| Crystal | System | Functional | Remark | Result |
|---|---|---|---|---|
| an O vacancy with added 2 H near the interface of amorphous HfO2 on amorphous SiO2 | 2.0 Å into the amorphous HfO2 from interface 1 | r²SCAN | one site in one model; the same calculation in HSE06 missed its lab check | (+2/0) charge transition level above the a-HfO₂ VBM 2.88 eV |
| Al on Hf's site near the interface of amorphous HfO2 on amorphous Al2O3 | 5.5 Å into the amorphous HfO2 from interface 2, at a site bonded to 6 O | HSE06 | one site in one model; involves a charge at which the stack's own anions bond to each other; this method missed its lab check | (+1/-1) charge transition level above the a-HfO₂ VBM 1.11 eV; EC − Et (+1/-1, a-HfO₂) 4.45 eV; (+1/-1) charge transition level above the a-Al₂O₃ VBM 0.84 eV; EC − Et (+1/-1, a-Al₂O₃) 4.59 eV |